Se-doped InSb (F-43m, 9.0×10²⁰ cm⁻³, 6.25% of Sb sites substituted), periodic array of neutral dopants, at the undoped r2SCAN+rVV10 lattice, site symmetry -43m; r2SCAN meta-GGA (remark: not checked against measurements); average Se nearest-neighbor distance 2.786 Å; deviation of the selenium position from the ideal site 0.00 Å; average bond length of the replaced host atom before doping 2.824 Å